Computed values

Ru(0001), with a full layer of H in fcc hollows, N atom (in C8H22N2Si; bonded to 2 H, C and Si) of reacted SiH2(NHtBu)2 (turned into C8H23N2Si (with H from the slab, on Ru)), coverage 0.63 per nm² by r2SCAN+rVV10 (remark: other products may be lower) → shortest bond length N-H 1.02 Å, longest bond length N-H 1.03 Å, bond length N-C 1.54 Å, bond length N-Si 1.93 Å, height above the adsorbate-free surface's top heavy atom 3.2 Å
(10-10)-oriented AlN whose outermost Al atoms each carry one NH2 and whose outermost N atoms each carry one H, surface N atom (bonded to 2 H and Al, and to Zn of the adsorbate; donating an H bond to N; level with the adsorbate-free surface's top heavy atom) beside the adsorbed product of the step N-H* + ZnEt2 → N-ZnEt* + C2H6, adsorbed at a surface density of 1.08 × 10¹⁴ per cm² by r2SCAN+rVV10 (remark: the product may have lower forms) → shortest bond length N-H 1.01 Å, longest bond length N-H 1.03 Å, bond length N-Al 1.86 Å, bond length N-Zn (to the adsorbate) 2.07 Å, hydrogen-bond length from H to its acceptor (donated to N) 2.00 Å
bare Ti(0001), N atom (in NH2; bonded to 2 H, and to 3 Ti of the surface) of the adsorbed product of the step NH3 → NH2* + H* (NH3 dissociates at a bond to H), coverage 0.84 per nm² by r2SCAN+rVV10 (remark: the product may have lower forms) → shortest bond length N-H 1.02 Å, longest bond length N-H 1.03 Å, shortest bond length N-Ti (to the surface) 2.17 Å, longest bond length N-Ti (to the surface) 2.24 Å, height above the adsorbate-free surface's top heavy atom 1.5 Å